compound & symmetry & system & theory & remark & result \\
\hline
F⁻ attack in aqueous solution that breaks the Si–Si bond of SiF$_2$-Si on a (100)-type edge of a ten-atom silicon cage passivated with hydrogen & - & 3 further explicit waters, etchant at 1 mol/L, associative path & PBE0-D3(BJ)/SMD//B3LYP-D4 & this method missed its lab check & ΔG$_{RC}$ relative to isolated reactants (T = 25 °C) 34.2 kJ mol⁻¹; G(first intermediate, adduct) − G(separated reactants) at 25 °C 4.7 kJ mol⁻¹; Gibbs energy of the second transition state relative to the separated reactants (Si-O forms and Si-Si breaks, 25 °C) 51.7 kJ/mol; free energy of intermediate 2, with the bond cleaved and a new group on the centre, relative to the isolated reactants at 25 °C 32.8 kJ mol⁻¹; relative Gibbs energy of the third transition state (hydrogen transfer, 25 °C, separated reactants = 0) 33.9 kJ mol⁻¹; G$_{rel}$ of the product complex (25 °C, reference: infinitely separated reactants) -74.3 kJ mol⁻¹ \\
amorphous Si$_3$N$_4$, surface groups: 4.3 NH$_2$/nm² + 4.3 NH/nm² & - & reaction NH2* + BuNH2 → C4H10N* + NH3 (BuNH2 = butylamine), 1.16 nm² cell, gas at 10 Pa & transition-state theory on HSE06-D3(BJ)//r2SCAN+rVV10 & r2SCAN+rVV10 missed its lab check on sticking probabilities; a higher saddle may lie on the way; its edge-sharing tetrahedra may be unusually reactive; one patch of a glass that a learned potential made; the slab has a lower form; with estimated vibrations & log10 of net reaction events per site per second at 150 °C, disregarding competing reactions -12.1; log10 of net reaction events per site per second at 250 °C, disregarding competing reactions -10.0; log10 of net reaction events per site per second at 350 °C, disregarding competing reactions -8.6; log10 of net reaction events per site per second at 450 °C, disregarding competing reactions -7.5 \\
bare Ru(0001) & - & surface Ru atom (bonded to 9 Ru, and to S of the adsorbate; level with the adsorbate-free surface's top heavy atom) beside intact adsorbed thiophene, coverage 0.99 per nm² & r2SCAN on r2SCAN+rVV10 geometries & at best metastable, as a reacted form is lower & ground-state Bader charge of Ru 0.04 e; Ru Bader charge (core-hole state, incl. hole charge) -0.25 e \\
hydroxylated (101) surface of α-cristobalite SiO$_2$, 4.9 OH nm⁻², all single silanols & - & reaction O-AlMe2* + H → O-AlMe* + CH4 (ligand's removal by a hydrogen atom; following O-H* + AlMe3 → O-AlMe2* + CH4; the grafted Al is bonded to one O and one OH of the surface), 1.63 nm² cell & RPBE//r2SCAN+rVV10 & not checked against measurements & activation barrier from the adsorbed state 0.61 eV; ΔE$_{TS}$ with reactants at infinite separation as reference 0.68 eV; reverse activation energy from the adsorbed products 1.85 eV; energetic span δE, max(E$_j$ − E$_i$) with state j after state i, desorption included 0.68 eV \\
Sc-substituted wurtzite GaN (41.7% cation-site substitution) & - & (0001) film at -2% biaxial strain, one quasi-random Ga28Sc20N48 cell & LDA & not checked against measurements & static relative permittivity ε$_r$ normal to c at constant strain 10.94; ε$_{33}$^S (static) 12.86 \\
atomic O adsorbed on hydroxylated bixbyite In2O3(111), with 3.4 bridging OH per nm² & - & coverage 0.56 per nm² & r2SCAN+rVV10 & a bond of the surface opens & shortest bond length between an O atom of the adsorbate and an In atom of the surface 2.15 Å; nearest adsorbate O–surface O bond distance 1.48 Å \\
aqueous cleavage of the Si-N bond of Si(NH2)3-NH2 (a cluster model of silicon nitride) by HO2⁻ (keeping its O-O bond) & - & 3 further explicit waters, etchant at 1 mol/L, associative path & ωB97M-V/SMD//B3LYP-D4 & this method missed its lab check; ωB97M-V's Si-N barriers are far below those from measured etch rates & ΔG‡ component at 25 °C from the electronic energy in vacuum -29.5 kJ mol⁻¹; solvation contribution to the Gibbs free energy of activation (implicit solvent, 25 °C) 15.9 kJ mol⁻¹; ZPE contribution to ΔG‡ at 25 °C 11.3 kJ mol⁻¹; thermal enthalpy component of the free energy barrier at 25 °C -2.1 kJ mol⁻¹; entropy correction (-TΔS) to the Gibbs activation energy at 25 °C 54.0 kJ mol⁻¹ \\
wurtzite-structure AlN containing 4.17 at.% zinc and 4.17 at.% titanium relative to total cations & - & stress-free, one quasi-random Al44Zn2Ti2N48 cell, lowest unconstrained path found for polarization reversal in 48 formula units & HSE06 on r2SCAN+rVV10 geometries & not checked against measurements & energy barrier for polarization reversal 84.4 meV per formula unit \\
single Au atom on freestanding 1H-MoSe$_2$ monolayer with an Se divacancy formed by removing the top and bottom Se atoms of one column & - & - & HSE06+rVV10 on r2SCAN+rVV10 geometries & the same calculation in r2SCAN+rVV10 missed its lab check & adsorption energy at the most stable site, relative to the isolated atom (positive = bound) 3.18 eV; energy at the penetration transition state, referenced to the free atom -0.97 eV; lowest-energy-site energy with respect to an adatom on the pristine monolayer -2.30 eV; energy at the through-sheet saddle point with respect to an adatom on the defect-free sheet -0.08 eV \\
bare Ir(111) & - & reaction TaCl5 → TaCl4* + Cl* (dissociative adsorption), 1.02 nm² cell & r2SCAN+rVV10 & - & transition-state interatomic distance of the Ta–Cl bond broken in the reaction 3.28 Å; lower bound on the imaginary frequency of the transition state 89 1/cm \\
the Σ9 (114)[1-10] symmetric tilt grain boundary in L12 Al3Sc & - & - & LAK + Landauer transport & the same calculation in r2SCAN missed its lab check on pure metals' clean boundaries & AR 1.69 fΩ m²; mean electron reflection probability 49.4 %; Landauer conductance per unit area 0.2916 ×10¹⁵ S/m² \\
In-Ga-Zn oxide (amorphous, 1:4:1 metal atomic ratio) & - & O atom (neighbours Ga at 1.87 Å (which has 4 O), Ga at 1.91 Å (4 O), Ga at 1.95 Å (4 O); 2.6 Å from the defect) at an O vacancy (charge +1; the missing O was bonded to 3 Ga; nearest metals Ga at 1.7 Å, Ga at 2.0 Å, Ga at 2.1 Å, Ga at 2.8 Å and Ga at 3.4 Å) & HSE06 on r2SCAN geometries & a learned potential made the glass; this form is never the stable one in HSE06 & l = 0 component of the spin population in the atom's PAW augmentation sphere 0.005 electrons; n$_p$↑ − n$_p$↓ within the atomic PAW sphere 0.036 electrons \\
anatase TiO2 with 2 Al for Ti and 1 O vacancy in 8 formula units & - & lowest arrangement found, (001) film at 0% biaxial strain, space group P-1, the ideal anatase cell's axes a ≤ b, single domain at 0 K and fixed strain & r2SCAN+rVV10 with PBEsol's Born charges and ε∞ & this method missed its lab check; the anatase cell is partly reconstructed & static relative permittivity ε$_r$ (lowest principal value) 14.2; intermediate principal static dielectric constant 18.6; highest principal value of the static permittivity tensor 22.5 \\
surface vacancy in fcc Cu(100) & - & ideal cut & r2SCAN & not checked against measurements & E^f with respect to bulk 0.59 eV \\
amorphous InGaZnO4 & - & Ga atom (bonded to 4 O; 3.87 Å from the defect) at interstitial H (charge +1; as a hydroxyl; nearest metals Ga at 2.5 Å, In at 2.6 Å, In at 2.8 Å, Zn at 2.8 Å and Ga at 2.8 Å) & HSE06 on r2SCAN geometries & such values missed their lab check; a learned potential made the glass & ⁷¹Ga quadrupolar coupling constant C_Q -14.1 MHz \\
hydroxylated α-Al2O3(0001), with 15.3 bridging OH per nm² & - & band of the Mo-F stretch of F bonded to Mo (mixed with the bend of OH bonded to two Al; the lower in wavenumber of 2 such; one mode per cell) at the reacting site after the step O-H* + MoF6 → O-MoF5* + HF, 1.4 nm² cell & PBEsol & such values missed their lab check in r2SCAN+rVV10; the product may have lower forms; less sure, as it couples to atoms that were held & harmonic normal-mode frequency 560 1/cm \\
gaseous BeBr⁻ & - & anion of: beryllium monobromide & ωB97M-V//ωB97X-D3(BJ) & - & ground-state 2S + 1 value 1 \\
nitrided SiO$_2$ on the 4H-SiC{0001} faces & - & model's 64 Si atoms bonded to four C in the 4H-SiC in a stack & PBEsol on HSE06 geometries & atoms' shifts narrowly missed their lab check; one small model of the interface; the frozen core made Si's shifts 12% too large in test molecules & mean initial-state Si 2p binding-energy shift (relative to the mean line inside the 4H-SiC) 0.00 eV; lowest initial-state Si 2p binding-energy shift (relative to the mean line inside the 4H-SiC) -0.86 eV; highest initial-state Si 2p binding-energy shift (relative to the mean line inside the 4H-SiC) 0.22 eV \\
aqueous HF + Sn(OH)$_3$(OSnF(OH)$_2$) reaction that gives SnF$_2$(OH)$_2$ + Sn(OH)$_4$ & - & undissociated molecules at 1 mol/L in pure water, no explicit solvent & DLPNO-CCSD(T)/CBS//B3LYP-D4 plus ωB97M-V/SMD solvation & checked against only a few measurements; the continuum hydrates HF too weakly & Gibbs free energy change for the reaction at 25 °C -18.9 kJ mol⁻¹ \\
SnO2 (P42/mnm) with Nb on 6.25% of the Sn sites (1.7×10²¹ cm⁻³) & - & periodic array of neutral dopants, at the undoped r2SCAN lattice, no spin-orbit coupling & LAK on r2SCAN geometries & not checked against measurements; dopant states pin the Fermi level, so the carrier count is an estimate & mean energy of the lowest majority-spin Nb d level in the conduction band (above the valence band edge) 2.69 eV; bottom of the lowest majority-spin Nb d level in the conduction band (above the valence band edge) 2.60 eV; top of the lowest majority-spin Nb d level in the conduction band (above the valence band edge) 2.75 eV; occupation of the lowest conduction-band Nb d level in the majority spin channel 93 %; share on Nb of the lowest majority-spin Nb d level in the conduction band 76 % \\
tetragonal Cu2 Si2 Y1 & I4/mmm & - & LAK & not checked against measurements & (ρ₀λ)_a, constant mean free path 17.4 ×10⁻¹⁶ Ω m²; ρ₀λ product along c (constant mean free path approximation) 14.9 ×10⁻¹⁶ Ω m²; ρλ averaged over directions at constant λ 16.5 ×10⁻¹⁶ Ω m² \\
the intermediate in the aqueous cleavage of the Si-Si bond of SiH-Si at a corner of a ten-atom cage cut from silicon and capped with H, as on a (111) face (a cluster model of silicon) by HF2⁻ & - & 3 further explicit waters, etchant at 1 mol/L, associative path; at this point: adduct & ωB97M-V/SMD//B3LYP-D4 & - & Si-Si Wiberg bond order (bond to the leaving group) 0.96; IAO atomic charge at the Si centre 0.39 e; intrinsic atomic orbital (IAO) charge of the departing silicon 0.20 e; WBI(Si–F, new bond) 0.27 \\
CsCl-type ScAg & - & (110) top surface, current along [001], single crystal with fully diffuse surfaces & r2SCAN + a Boltzmann size-effect model & not checked against measurements; its bulk resistivity comes from a calculation that missed its lab check & resistivity of a 5 nm wide square wire at 295 K 29.5 μΩ-cm; resistivity of a 10 nm wide square wire at 295 K 24.3 μΩ-cm; resistivity of a 20 nm wide square wire at 295 K 21.7 μΩ-cm \\
H_i in a-In-Ga-O (In:Ga = 1:2) & - & 180-atom sample no. 1 & HSE06 + transition-state theory with r2SCAN prefactors & a learned potential made the glass; the activation energy is too high, to judge by measurements & E$_a$ from an Arrhenius fit of the defect diffusivity over 100–400 °C, charge state +1 1.44 eV; log10 of the pre-exponential factor of the diffusion coefficient in cm²/s, q = +1, from 100 to 400 °C -1.1 \\
monoclinic (P21/c) Hf0.5Zr0.5O2 with Ca on 3.12% of the cation sites and compensating vacancies on 1.56% of the O sites & - & clamped to the polar phase's (111) plane at +2% biaxial strain, in its own lowest orientation, one quasi-random Zr16Hf15CaO63 cell & LDA & not checked against measurements & short lattice constant of the pseudocubic cell 4.914 Å; intermediate pseudo-cubic cell parameter 5.067 Å; longest pseudocubic lattice parameter 5.286 Å \\
gas-phase reaction TaF4(NH2) → TaF3(NH2) + F & - & - & a collision-limit estimate on ωB97M(2)//PBE0-D3(BJ) & not checked against measurements & upper-bound log10 k(p→∞) at 200 °C, with k in s⁻¹ -48.5; upper-bound log10 k(p→∞) at 300 °C, with k in s⁻¹ -36.9; upper-bound log10 k(p→∞) at 400 °C, with k in s⁻¹ -28.7 \\
cubic ordered Mg$_{0.5}$Hg$_{0.5}$ & Pm-3m & r2SCAN structure & r2SCAN + Boltzmann transport with a constant mean free path & not checked against measurements & transverse ordinary magnetoresistance Δρ/ρ$_0$ (three-axis mean, B × mean free path = 100 T·nm) 1.5 %; transverse ordinary magnetoresistance Δρ/ρ$_0$ (three-axis mean, B × mean free path = 1000 T·nm) 34 %; longitudinal orbital MR (three-axis average, field × mean free path = 100 T nm) 0.81 %; longitudinal orbital MR (three-axis average, field × mean free path = 1000 T nm) 20 % \\
Mo(110), with half a layer of O in threefold hollows (2×1) & - & Cl atom (in Cl3MoO; bonded to Mo, and to Mo of the surface; one of 2 alike) of reacted MoOCl4 (split into Cl3MoO (on Mo and O) and Cl (on Mo)), coverage 0.89 per nm² & PBEsol ΔSCF on r2SCAN+rVV10 geometries & its lab check passed, but had no case like this; other products may be lower & Cl 2p3/2 binding energy (referenced to the Fermi level, calibrated to one measured line) 198.72 eV \\
the gas-phase protolysis TaCl5 + (CH3)3CNH2 → Ta((CH3)3CNH)Cl4 + HCl & - & - & PW6B95-D3(BJ)//ωB97X-D3(BJ) & the same calculation in ωB97M-V missed its lab check on activation energies & Δ‡H at 298 K (singlet PES, referenced to separated reactants) 29.2 kJ mol⁻¹ \\
bare (-111) surface of monoclinic HfO$_2$ & - & surface Hf atom (bonded to 6 O, and to F of the adsorbate; 1.3 Å below the adsorbate-free surface's top heavy atom) beside reacted HF (split into F (on Hf) and H (on O)), coverage 0.76 per nm² & r2SCAN+rVV10 & other products may be lower & smallest bonded Hf–O distance 2.11 Å; d$_{max}$(Hf–O) 2.29 Å; Hf–F(ads) bond length 1.97 Å \\
Ir(acac) + H$_2$O → IrH(acac)(OH) (oxidative addition, gas phase) & - & acac: acetylacetonate & transition-state theory with Eckart tunneling on ωB97M-V//ωB97X-D3(BJ) & this method missed its lab check on rates; in ωB97M-V at 300 °C it's limited by collisions, so only an upper bound; overstated, as the saddle lies below the reactants; may be far slower at low pressure & decadic logarithm of the fraction of reactive collisions in the infinite-pressure limit at 100 °C 0.0; decadic logarithm of the fraction of reactive collisions in the infinite-pressure limit at 200 °C 0.0; decadic logarithm of the fraction of reactive collisions in the infinite-pressure limit at 300 °C 0.0; decadic logarithm of the fraction of reactive collisions in the infinite-pressure limit at 400 °C -0.2 \\
hexagonal dipalladium silicide & P-62m & O$_{\mathrm{i}}$, under 1 bar each of H2O and H2, if no compound forms & r2SCAN & not checked against measurements & base-10 logarithm of the solid solubility of oxygen at 100 °C in atoms per matrix atom -24.7; base-10 logarithm of the solid solubility of oxygen at 400 °C in atoms per matrix atom -14.3; base-10 logarithm of the solid solubility of oxygen at 800 °C in atoms per matrix atom -9.3 \\